Calculated properties

- InSiTe3, two-dimensional structure, isotropic in-plane strain of +3%: HSE06 EA 4.47 eV
- GeSbGaTe4, two-dimensional structure: r2SCAN (remark: doubtful) EA 4.63 eV
- SnSeTe, two-dimensional structure, isotropic in-plane strain of +3%: HSE06 EA 5.54 eV
- ScGeBiTe4, two-dimensional structure, isotropic in-plane strain of +0.5%: mTASK (remark: doubtful) EA 4.77 eV
- CdSn5O6, sheet: r2SCAN (remark: doubtful) EA 3.24 eV
- Sn3S4Se2, two-dimensional structure: HSE06@PBE EA 4.98 eV
- Sn2SeTe, two-dimensional structure, isotropic in-plane strain of -2.4%: PBEsol EA 3.59 eV
- AmOI, two-dimensional structure: rev-vdW-DF2+U+SOC EA 4.31 eV
- PtO2, sheet, on the lattice of SnO2: optB88-vdW EA 6.07 eV
- SnS2, sheet, +2.4% biaxial strain in its plane: r2SCAN EA 5.28 eV
- Ge2SeTe, two-dimensional structure, isotropic in-plane strain of +1.5%: r2SCAN (remark: doubtful: it relaxed to a cell whose proportions differ from the given one's by over 8%) EA 3.51 eV
- CdBr2, sheet, +2% uniaxial strain in its plane, at right angles to a shortest lattice vector: PBEsol EA 3.90 eV